Computed values

Q: What does PBE0-D3(BJ) give for the gas-phase reaction TaF2Cl3 → TaF2Cl2 + Cl?
A: The Ta-Cl distance to the leaving ligand in the reactant is 2.264 Å, the total Wiberg-Mayer bond order to the leaving ligand is 1.05, the relaxed force constant of the bond that breaks is 262 N/m, the Bader charge on the leaving ligand in the reactant is -0.51 e and the electronic dissociation energy to unrelaxed fragments is 458 kJ/mol.

Task: estimate the rev-vdW-DF2//r2SCAN+rVV10 result for the reaction SiH(NMe2)3 → Si(NMe2)3* + H* (SiH(NMe2)3 = tris(dimethylamino)silane) at a full inhibitor layer of aniline (bound by aniline → C6H6N* + ½ H2; 1.9 per nm²), less one molecule per cell, on Ru(0001) (clean surface) (surface cell area 1.57 nm²) (remark: not checked against measurements).
Answer: reaction energy (from the separated reactants to the adsorbed products) -2.62 eV

Task: estimate the r2SCAN ΔSCF on r2SCAN+rVV10 geometries result for a C atom (bonded to H, O and 2 C) of intact adsorbed iPrOH on clean (1̄11) face of HfO₂ in the monoclinic phase (at a coverage of 0.76/nm²) (remark: its lab check passed, but had no case like this).
Answer: core-level C 1s binding energy (from the vacuum level of the adsorbate-free surface, calibrated to one measured line) 291.91 eV

Task: estimate the LAK on r2SCAN geometries result for an In atom (bonded to 5 O and 1 H; to 6 O without the defect; 1.96 Å from the defect) at an O vacancy holding one H (charge -1; as H on metal; the missing O was bonded to 3 In; nearest metals In at 2.0 Å, In at 2.2 Å, In at 2.3 Å, Ga at 3.2 Å and Zn at 3.6 Å) in amorphous InGaZnO4 of low density (4.75 g/cm³) (remark: such values missed their lab check, which had only other elements; a learned potential made the glass; it may ionize in a larger cell; metals trap two of the electrons, and in HSE06 such forms are almost never as stable as charge +1; the sign means little, as η is near 1).
Answer: quadrupole coupling C_Q of ¹¹⁵In -216 MHz

Task: estimate the PBE0-D3(BJ)/SMD//B3LYP-D4 result for Si-O bond breaking by OH⁻(aq) in a cluster model of hydrogen silsesquioxane (SiH₂(OSiH₃)-OSiH₃) (associative attack at 1 molar etchant, with 3 more water molecules included explicitly) (remark: this method missed its lab check).
Answer: Gibbs energy of the reactant complex relative to the separated reactants (25 °C) 37.7 kJ/mol, Gibbs energy of the first transition state relative to the separated reactants (Si-O forms and H transfer, 25 °C) 42.4 kJ/mol, Gibbs energy of the intermediate relative to the separated reactants (adduct, 25 °C) 4.7 kJ/mol, Gibbs energy of the second transition state relative to the separated reactants (Si-O breaks, 25 °C) 19.7 kJ/mol and Gibbs energy of the product complex relative to the separated reactants (25 °C) -10.5 kJ/mol

Task: estimate the optB88-vdW//rev-vdW-DF2 result for the reaction of adsorbed NH₃ with adsorbed F to form adsorbed NH₂ and HF on the N-terminated (101̄1) surface of ε-TaN (remark: the same calculation in rev-vdW-DF2 missed its lab check; the saddle has no imaginary mode on a rigid slab; a reactant or product has no intact minimum).
Answer: activation barrier from the separately adsorbed reactants 2.07 eV

Q: What does HSE06 ΔSCF on r2SCAN+rVV10 geometries give for a C atom (in a molecule with no bond to the surface; bonded to H and 2 C; one of 5 alike) of intact adsorbed SiPh(OMe)3 on α-cristobalite SiO₂(101) surface with 4.9 single silanol groups per nm² (at a coverage of 0.61/nm²) (remark: not checked against measurements)?
A: The core-level C 1s binding-energy shift (relative to C bonded to H and 2 C in gaseous SiPh(OMe)3, 1.39 and 1.39 Å from its heavy neighbours) is 0.78 eV.

Task: estimate the a mean-field microkinetic model on r2SCAN+rVV10//rev-vdW-DF2 (worse than guessing on published processes) result for thermal ALD of MoSi2 on Si-terminated tetragonal MoSi2(112) from MoBr4, then Si2Cl6, then H2 (doses: 10 Pa for 2 s then 100 Pa for 10 s then 100 Pa for 10 s, with 5 s purges) (remark: this model missed its lab check; growth from the precursor alone may be false; no growth of MoSi2; that may be false, as this functional puts deposition too far uphill; not yet steady; the outcome rests on a by-product's vapour pressure, which is very unsure).
Answer: net Mo growth per cycle (400 °C) 0.053 atoms/nm² and net Si growth per cycle (400 °C) 0.017 atoms/nm²

Task: estimate the binary-encounter-Bethe (BEB) theory on Hartree-Fock orbitals with an ωB97M-V threshold result for gaseous furan (remark: not checked against measurements).
Answer: electron energy at the peak of the ionization cross section 80 eV

Task: estimate the r2SCAN+rVV10 on r2SCAN geometries result for K_i in amorphous MgAl₂O₄ (total charge +1, sample mean over the set of cells) (remark: not checked against measurements; a learned potential made the glass; a lower path may be missing).
Answer: barrier to migrate 10 Å from its lowest site 3.66 eV

Q: What does rev-vdW-DF2//r2SCAN+rVV10 give for the reaction Hf* + F* + C2H6(g) → Hf(C2H5)* + HF(g) at a top Hf atom (originally bonded to 6 F) on amorphous HfF₄ (a-HfF₄) (1.39 nm² supercell) (remark: not checked against measurements; one site of one small amorphous model)?
A: The reaction energy of the ligand's uptake is 2.25 eV.

Q: What does HSE06 ΔSCF on r2SCAN+rVV10 geometries give for a Cl atom (bonded to In) of intact adsorbed InCl3 on bare Si(100), with buckled dimers (p(2×2)) (coverage 0.85 per nm²) (remark: not checked against measurements; partly dissociated, with a bond stretched by over 18%; at best metastable, as a reacted form is lower; a charge-transfer final state, so the main line may lie higher)?
A: The core-level Cl 2p3/2 binding-energy shift (relative to Cl bonded to In in gaseous InCl3) is -3.04 eV.

Q: What does B2GP-PLYP-D3(BJ)//ωB97X-D3(BJ) give for electron-impact dissociative attachment of CF₃OO gas forming CF₃O and O⁻ (parent molecule: trifluoromethylperoxyl radical) (remark: not checked against measurements)?
A: The thermochemical threshold energy at 0 K is 1.05 eV.

Task: estimate the harmonic transition-state theory on rev-vdW-DF2 result for the reaction TiCl* + H* → Ti* + HCl* on Si-terminated TiSi(210) (axes b < c < a) (remark: this method missed its lab check on barriers; no saddle was found on the path).
Answer: log10 of the forward rate constant in s⁻¹ (200 °C, per site at unit coverages) -11.6, log10 of the forward rate constant in s⁻¹ (300 °C, per site at unit coverages) -6.9, log10 of the forward rate constant in s⁻¹ (400 °C, per site at unit coverages) -3.6 and log10 of the backward rate constant in s⁻¹ (300 °C, per site at unit coverages) 12.2

Task: estimate the r2SCAN (VASP) result for Ca on Ga's site at the coherent twin boundary on (111) in GaAs (F-43m) (a rotation twin, charge -1) (remark: not checked against measurements; uncertain by about 0.005 eV from the potential step across the fault).
Answer: segregation energy (on the site nearest the fault plane, negative if bound, from the side of the polar fault on which the guest's energy is lower) -0.073 eV and segregation energy (on the lowest site near the fault, negative if bound, from the side of the polar fault on which the guest's energy is lower) -0.112 eV

Task: estimate the RPBE//rev-vdW-DF2 result for the reaction PH3* → PH2* + H* on Si-terminated Mo3Si(110).
Answer: activation barrier from the adsorbed reactant 0.49 eV and energy of the transition state relative to the gas-phase reactant -0.32 eV

Task: estimate the rev-vdW-DF2 result for Mo(110) with adsorbed MoOF.
Answer: shortest bond from adsorbate Mo to surface Mo 2.45 Å, shortest bond from adsorbate O to surface Mo 2.10 Å, Mo-F bond length within the adsorbate 1.88 Å and Mo-O bond length within the adsorbate 2.07 Å

Task: estimate the RPBE + transition-state theory with r2SCAN vibrations result for the Al vacancy on Al/Ni-terminated D513 Ni2Al3(01-11) (unreconstructed surface, lowest-energy termination) (remark: the same calculation in r2SCAN missed its lab check on pure metals' adatoms; its lowest form is Ni vacancy plus Ni on Al's site; a lower form of the defect may exist; this ideal face wouldn't be stable in equilibrium).
Answer: log10 of the defect's own diffusion coefficient in cm²/s at 300 °C (along [100]) -6.1, log10 of the surface mass-transport diffusivity δD in cm³/s at 100 °C (along [100], stoichiometric crystal) -33.3, log10 of the surface mass-transport diffusivity δD in cm³/s at 300 °C (along [100], stoichiometric crystal) -24.7 and log10 of the surface mass-transport diffusivity δD in cm³/s at 400 °C (along [100], stoichiometric crystal) -22.4

Task: estimate the r2SCAN with HSE06 band edges result for interstitial zinc (Znᵢ) in HZO (P1̄) (ordered alloy, at the chemical-potential limit that minimizes the defect formation energy, μ_Zn = 0 eV referenced to the element) (remark: a lower state may be missing; not checked against measurements).
Answer: formation energy with Fermi level at valence band top (charge +2) -3.73 eV, formation energy with Fermi level at valence band top (charge +1) 0.73 eV, formation energy with Fermi level at valence band top (charge 0) 4.57 eV and formation energy with Fermi level in mid gap 1.65 eV

Task: estimate the PBEsol on r2SCAN geometries result for a-SiOₓ with x = 1.5 and one extra Ca atom (EF at midgap) (remark: not checked against measurements; the glass is a bond-switching model).
Answer: most stable charge state 1 e

Task: estimate the transition-state theory on optB88-vdW//r2SCAN+rVV10 (no better than guessing on published processes) result for the initial uptake of MoCl5 after the inhibitor benzenethiol (100 Pa; a layer with a one-molecule gap in each cell wherever it stays) on clean Mo(110) vs. a-Si₃N₄, σ(NH₂) = 4.3 nm⁻², σ(NH) = 4.3 nm⁻² (precursor gas at 10 Pa) (remark: r2SCAN+rVV10 missed its lab check on sticking probabilities; first steps on ideal surfaces, not a film's selectivity; one patch of a glass that a learned potential made; the slab has a lower form; this approach missed its lab check on selectivity; uptake on Mo(110) may be too high; uptake on Si3N4 may be too high).
Answer: log10 of the uptake rate on Mo(110) over that on Si3N4 (250 °C) 0.0, log10 of the uptake rate on Mo(110) over that on Si3N4 (400 °C) 0.2 and log10 of the uptake rate on Mo(110) over that on Si3N4 (550 °C) 0.9

Task: estimate the r2SCAN on r2SCAN+rVV10 geometries result for a surface Ni atom (bonded to 4 Si, and to Si of the adsorbate; level with the adsorbate-free surface's top heavy atom) beside reacted SiF2 (split into FSi (on Ni and Si) and F (on Si)) on bare Pnma-NiSi(010) (shortest cell edge along b) (at a coverage of 0.89/nm²) (remark: the thin slab distorts; the surface is metastable, as it has a lower form; other products may be lower).
Answer: Bader charge of Ni (ground state) -0.61 e and Bader charge of Ni (with the core hole, counting its charge) -0.22 e

Task: estimate the RPBE//rev-vdW-DF2 result for an adlayer of CN on Al/Rh-terminated RhAl(110) (1.01 nm² cell) (remark: not checked against measurements; may be far too high, as forms that rebuild the surface were set aside).
Answer: mean formation energy per adsorbate (11.9 per nm², against CH4(g), NH3(g) and H2(g)) 3.78 eV and mean formation energy per adsorbate (13.8 per nm², against CH4(g), NH3(g) and H2(g)) 4.27 eV

Q: What does r2SCAN+rVV10 give for the etch step (*Si)2GeF2 + HF(g) + H2O(g) → (*Si)GeF3 + *SiH + H2O(g) (HF breaking the Ge-Si back bond, with H2O as the proton's relay; once the site has reacted with 1 HF) on Si0.5Ge0.5(100)-(2×1), with one H on each dimer atom (at a site where one Ge atom starts bonded to F at 1.74, F at 1.76, Si at 2.39, Si at 2.39 Å, 1.22 nm² cell) (remark: one random arrangement of the alloy)?
A: The zero-point correction to the activation barrier (from the adsorbed state) is -0.14 eV, the zero-point correction to the transition-state energy (relative to the separated reactants) is 0.05 eV, the zero-point correction to the co-adsorption energy of both molecules before reaction is 0.18 eV and the zero-point correction to the reaction energy (from the separated reactants to the separated products) is 0.02 eV.